Simulation summary

monoclinic HfO2 [P21/c], Si on Hf's site next to interstitial Cu, in its lowest form at each charge by DFT-HSE06 (remark: not checked against measurements) → charge-state transition level (+2/+1) referenced to the VBM 2.58 eV, rate of change with pressure of E_T − E_V for the (+2/+1) level -7 meV/GPa, pressure derivative of the (+2/+1) level depth below the conduction-band minimum 7 meV/GPa
4H-SiC, Mn atom occupying a Si lattice site, 4H polytype, charge +1, spin 1, on the hexagonal site of Si, about C3v symmetry, nucleus: C with 4 Si at 1.87 to 1.90 Å, 3.61 Å from the atom with the most spin, mean of 3 alike by PBEsol on HSE06 geometries (remark: may be spin-contaminated) → ¹³C isotropic hyperfine parameter a_iso 0.78 MHz, anisotropic ¹³C HFC A_aniso (A∥ = A_iso + 2A_aniso) 0.50 MHz, net spin within the atom's Voronoi cell 0.001 electrons
OH-terminated amorphous InGaZnO4 (6.9 OH nm⁻²), surface Ga atom (bonded to 4 O, and to N of the adsorbate; 0.7 Å below the adsorbate-free surface's top heavy atom) beside reacted ZrCp(NMe2)3 (turned into C11H24N3Zr (with H from the slab, on Ga and O)), areal coverage of 0.86 per square nanometer by r²SCAN ΔSCF on r²SCAN+rVV10 geometries (remark: its lab check passed, but had no case like this; one small patch, and a learned potential made the glass; the surface is metastable, as it has a lower form; its calibration, in a metal, may not carry over; other products may be lower) → Ga 2p3/2 XPS binding energy referred to the vacuum level of the surface before adsorption and calibrated to a single measured peak 1122.15 eV
bare hexagonal La2O3(0001), O atom (in C2H3O2; bonded to C, and to 2 La of the surface; one of 2 alike) of reacted acetic acid (split into C2H3O2 (on La) and H (on O)), coverage 0.83 per nm² by r²SCAN ΔSCF on r²SCAN+rVV10 geometries (remark: its lab check passed, but had no case like this; the substrate's O line converged slowly; other products may be lower) → O 1s initial-state shift vs. the substrate line 1.75 eV
H-covered In0.5Ga0.5P(001)-2×2, reaction AsH3(g) + H* → AsH2* + H2(g) (exchange with a surface group; the molecule's H atom bonds to the surface group's H atom, and the rest of the molecule stays on the surface) at a surface P atom, one H per dimer, 1.28 nm² cell by r²SCAN+rVV10 (remark: one random arrangement of the alloy) → TS distance between the two H atoms that become bonded 0.88 Å, transition-state interatomic distance of the As–H bond broken in the reaction 1.97 Å, transition-state interatomic distance of the P–H bond broken in the reaction 1.92 Å, lower bound on the magnitude of the imaginary frequency at the transition state 255 cm-1
H abstraction from adsorbed BHOC(CF3)(CHC(CF3)(O)), giving BOC(CF3)(CHC(CF3)(O))* + H*, on Ru(0001) by harmonic transition-state theory on optB88-vdW//rev-vdW-DF2 (remark: the same calculation in rev-vdW-DF2 missed its lab check on barriers) → log10 k_f(200 °C) in s⁻¹ 11.4, log10 k_f(300 °C) in s⁻¹ 11.7, log10 k_f(400 °C) in s⁻¹ 12.0, base-10 logarithm of the per-site reverse rate constant in s⁻¹ at 300 °C and unit coverages 11.6
dried amorphous SiO2, with strained, exposed Si and 1.4 free OH per nm², C atom (bonded to H, O and 2 C) of intact adsorbed iPrOH, coverage 0.69 per nm² by r²SCAN on r²SCAN+rVV10 geometries (remark: one small patch, and a learned potential made the glass; the surface is metastable, as it has a lower form; at best metastable, as a reacted form is lower) → Bader charge on C in the ground state 0.37 e, C Bader charge (core-hole state, incl. hole charge) -0.60 e, increase in the adsorbate's Bader electron population with the core hole (an overestimate of the charge transfer) 0.11
CH3 + Br channel of gas-phase CH3Br dissociation by PBE0-D3(BJ)//ωB97X-D3(BJ) (remark: not checked against measurements) → bond dissociation energy D_0 2.94 eV
CH3NH adsorbed on the (110) facet of Mo3Si with Si as the terminating layer by r²SCAN+rVV10//rev-vdW-DF2 (remark: the same calculation in rev-vdW-DF2 missed its lab check) → formation energy taking CH4(g), NH3(g) and H2(g) as reference states 0.06 eV
amorphous InGaZnO_x (In/Ga/Zn molar ratio 10/1/1), O atom (bonded to 4 In at 2.08 to 2.40 Å), defect-free quenched configuration #4 by r²SCAN with semicore states (remark: such values missed their lab check; a learned potential made the glass) → C_Q(¹⁷O) 1.42 MHz
the aqueous cleavage of the Si-Si bond of SiH2(OH)-Si(SiH3)2GeH3 (a cluster model of SiGe) by HF, 3 further explicit waters, etchant at 1 mol/L, associative path by B3LYP-D4/C-PCM (remark: this method missed its lab check) → increase in Gibbs energy at 25 °C across the pair of points setting the barrier in ωB97M-V 67.4 kJ/mol
gaseous propene, C atom (bonded to H and 2 C), free molecule by r²SCAN on r²SCAN+rVV10 geometries → Bader charge on C in the ground state -0.16 e, C Bader charge (core-hole state, incl. hole charge) -1.20 e
amorphous InGaZnO_x (In/Ga/Zn molar ratio 4/2/3), In atom (bonded to 5 O at 2.04 to 2.26 Å), defect-free quenched configuration #1 by DFT-r2SCAN (remark: such values missed their lab check, which had only other elements; a learned potential made the glass) → ¹¹⁵In C_Q -317 MHz, asymmetry parameter η of the electric field gradient tensor 0.61
β-Ga2O3, Fe at an interstitial site, q = +1, spin state 2S = 3 by DFT-HSE06 (remark: rough, as an atom is too loosely held to be harmonic) → Fe self-force constant along the softest principal axis 4.8 eV/Å², middle eigenvalue of the on-site force-constant matrix of Fe 8.9 eV/Å², on-site IFC of Fe (stiffest axis) 30.8 eV/Å²
gas-phase dissociative ionization e⁻ + Si(nPr)F3 → SiF3 + nPr⁺ (rearranged) + 2 e⁻ by PBE0-D3(BJ)//ωB97X-D3(BJ) (remark: not checked against measurements) → thermodynamic threshold energy at 0 K 11.24 eV
180° domain wall on (010) in polar orthorhombic (Pca21) ZrO2, with the tetragonal pattern kept and the polar layers in register by DFT-r2SCAN (remark: not checked against measurements; the cell's two walls differ) → γ_DW 296 mJ/m², collective domain-wall motion barrier (one step, O crossing the cation plane) 489.4 mJ/m²